{"compound": "CaCoIn", "space_group": "Pnma", "system": "at 1.5 GPa", "method": "mBEEF", "density of states within about 0.4 eV of the Fermi level [states/eV per atom]": 0.932}
{"compound": "HfNb2Pd15Si3", "space_group": "Cmmm", "system": "uniaxial strain ∥ [010]: -1.6%", "method": "BEEF-vdW", "density of states within about 0.4 eV of the Fermi level [states/eV per atom]": 0.635}
{"compound": "V6ON5", "space_group": "I4/mmm", "method": "r2SCAN meta-GGA", "density of states within about 0.4 eV of the Fermi level [states/eV per atom]": 0.705}
{"compound": "Y8Te3", "space_group": "R-3m", "system": "at 8 GPa", "method": "optB88-vdW", "density of states within about 0.4 eV of the Fermi level [states/eV per atom]": 1.016}
{"compound": "Ti7Cr6", "space_group": "R-3m", "method": "r²SCAN+rVV10", "density of states within about 0.4 eV of the Fermi level [states/eV per atom]": 1.165}
{"compound": "SrMnZn3", "space_group": "Pm-3m", "method": "DFT (PBEsol)", "remark": "not the ground state", "density of states within about 0.4 eV of the Fermi level [states/eV per atom]": 0.916, "shear modulus (Hill average) [GPa]": 18.23, "Young's modulus (Hill average) [GPa]": 48.16, "highest zone-centre vibration of the computed cell [cm⁻¹]": 320.9, "largest spin moment on one atom [μB]": 2.512, "Poisson's ratio (Hill average)": 0.321}
{"compound": "BaCaPb4", "space_group": "Pnma", "system": "+4.5% biaxial strain in the (010) plane", "method": "vdW-DF-cx", "density of states within about 0.4 eV of the Fermi level [states/eV per atom]": 0.547}
{"compound": "ZrSnSi6C4Ge4", "space_group": "Amm2", "method": "r2SCAN meta-GGA", "density of states within about 0.4 eV of the Fermi level [states/eV per atom]": 0.236}
{"compound": "Ba3Sr3Zn2CdIn3", "space_group": "Imm2", "method": "AM05", "density of states within about 0.4 eV of the Fermi level [states/eV per atom]": 0.711}
{"compound": "HfZrNi8As4", "space_group": "Cmmm", "system": "-2% biaxial strain in the (100) plane", "method": "r2SCAN meta-GGA", "density of states within about 0.4 eV of the Fermi level [states/eV per atom]": 0.686, "energy relative to the unstrained cell [meV/atom]": 10.12, "mean in-plane stress, positive in tension [GPa]": -6.244}
{"compound": "ZrRuSi", "space_group": "Pnma", "system": "in the unit cell of TiRuSi", "method": "BEEF-vdW", "density of states within about 0.4 eV of the Fermi level [states/eV per atom]": 0.534}
{"compound": "TaW3Se5Te3", "space_group": "P3m1", "method": "DFT-LDA", "density of states within about 0.4 eV of the Fermi level [states/eV per atom]": 0.452}
{"compound": "cobalt metal (Co)", "space_group": "P4132", "method": "r2SCAN meta-GGA", "density of states within about 0.4 eV of the Fermi level [states/eV per atom]": 0.907, "spin polarisation near the Fermi level [%]": -71.79, "largest spin moment on one atom [μB]": 1.946, "lab value": "Co (phase not stated): ordered moment = 1.71 μB (for Co, net of 3d and 4s parts, neutron diffraction)"}
{"compound": "Fe13Ga3", "space_group": "Amm2", "system": "external pressure of 10 GPa", "method": "r2SCAN meta-GGA", "density of states within about 0.4 eV of the Fermi level [states/eV per atom]": 0.506, "spin polarisation near the Fermi level [%]": -32.37, "largest spin moment on one atom [μB]": 2.672}
{"compound": "Ir2CoCuAl2", "space_group": "P4mm", "method": "DFT (PBEsol)", "density of states within about 0.4 eV of the Fermi level [states/eV per atom]": 0.751, "spin polarisation near the Fermi level [%]": -8.84, "largest spin moment on one atom [μB]": 0.438}
{"compound": "YLuCu4O8", "space_group": "I-4", "method": "optPBE-vdW", "density of states within about 0.4 eV of the Fermi level [states/eV per atom]": 0.388, "spin polarisation near the Fermi level [%]": 28.02, "largest spin moment on one atom [μB]": 0.239}
{"compound": "ordered Ni3In0.5Al0.25Ga0.25", "space_group": "I4/mmm", "system": "(001) biaxial strain, ε = -2.4%", "method": "DFT (PBEsol)", "density of states within about 0.4 eV of the Fermi level [states/eV per atom]": 1.038, "spin polarisation near the Fermi level [%]": -24.05, "largest spin moment on one atom [μB]": 0.296, "energy relative to the unstrained cell [meV/atom]": 9.364, "mean in-plane stress, positive in tension [GPa]": -5.363}
{"compound": "Y4SnPTe2", "space_group": "Cmmm", "system": "P2/m order with 62% unlike pairs", "method": "DFT (PBEsol)", "density of states within about 0.4 eV of the Fermi level [states/eV per atom]": 0.388, "energy relative to the P2/m order with 46% unlike pairs [meV/atom]": 38.91}
{"compound": "Cu4PbSiS4Se2", "space_group": "Cm", "system": "-3.6% equibiaxial strain in (001), other strain components zero", "method": "r2SCAN meta-GGA", "density of states within about 0.4 eV of the Fermi level [states/eV per atom]": 0.267, "energy relative to the unstrained cell [meV/atom]": 27.21, "mean in-plane stress, positive in tension [GPa]": -6.518}
{"compound": "ordered NbSn1.5Ge0.5", "space_group": "Fdd2", "system": "uniaxial strain ∥ [001]: +2.4%", "method": "BEEF-vdW", "density of states within about 0.4 eV of the Fermi level [states/eV per atom]": 0.538}
{"compound": "MgMnCoPt", "space_group": "P-42m", "system": "+2% biaxial strain in the (100) plane", "method": "DFT (PBEsol)", "density of states within about 0.4 eV of the Fermi level [states/eV per atom]": 0.843, "spin polarisation near the Fermi level [%]": 12.83, "largest spin moment on one atom [μB]": 3.155, "energy relative to the unstrained cell [meV/atom]": 5.349, "mean in-plane stress, positive in tension [GPa]": 3.128}
{"compound": "LaIrSi", "space_group": "P213", "method": "HSE06 hybrid DFT", "density of states within about 0.4 eV of the Fermi level [states/eV per atom]": 0.265}
{"compound": "MnPtCuAl", "space_group": "F-43m", "system": "spins parallel", "method": "DFT (PBEsol)", "density of states within about 0.4 eV of the Fermi level [states/eV per atom]": 0.460, "spin polarisation near the Fermi level [%]": -16.80, "largest spin moment on one atom [μB]": 3.476}
{"compound": "Ti2Rh8Zn3InGa2", "space_group": "I4/mmm", "method": "r2SCAN meta-GGA", "density of states within about 0.4 eV of the Fermi level [states/eV per atom]": 0.238}
{"compound": "Pt6Cu3AlIn2", "space_group": "C2/m", "method": "BEEF-vdW", "density of states within about 0.4 eV of the Fermi level [states/eV per atom]": 0.253}
{"compound": "Pt5Zn3", "space_group": "Pbam", "method": "rev-vdW-DF2", "density of states within about 0.4 eV of the Fermi level [states/eV per atom]": 0.542}
{"compound": "AgGe2Te3", "space_group": "C2/c", "system": "+2% equibiaxial strain in (010), other strain components zero", "method": "DFT (PBEsol)", "density of states within about 0.4 eV of the Fermi level [states/eV per atom]": 0.452, "energy relative to the unstrained cell [meV/atom]": 8.135, "mean in-plane stress, positive in tension [GPa]": 2.581}
{"compound": "La3Rh4Ge4", "space_group": "Immm", "method": "DFT (PBEsol)", "density of states within about 0.4 eV of the Fermi level [states/eV per atom]": 0.568}
{"compound": "Fe3O4", "space_group": "Cmcm", "system": "at 15 GPa", "method": "optPBE-vdW", "remark": "not the ground state", "density of states within about 0.4 eV of the Fermi level [states/eV per atom]": 1.068, "spin polarisation near the Fermi level [%]": -47.11, "largest spin moment on one atom [μB]": 3.565, "lab value": "Fe3O4 (Fd-3m) at ambient pressure: ordered moment = 3.6 μB (single crystal, for Fe, 298 K, B (octahedral) site, possibly 1.2% Ti, room temperature uncertain)"}
{"compound": "SbTeSe4", "space_group": "C2/m", "method": "r²SCAN+D3(BJ)", "density of states within about 0.4 eV of the Fermi level [states/eV per atom]": 0.315, "energy relative to the P2/m order [meV/atom]": -1.744}
{"compound": "Ge3Sc2Se3Te3", "space_group": "R3m", "method": "r²SCAN+rVV10", "density of states within about 0.4 eV of the Fermi level [states/eV per atom]": 0.203}
{"compound": "Zn2SbMn3O8", "space_group": "R-3m", "method": "optPBE-vdW", "remark": "not the ground state", "density of states within about 0.4 eV of the Fermi level [states/eV per atom]": 0.268, "spin polarisation near the Fermi level [%]": 79.60, "largest spin moment on one atom [μB]": 4.154}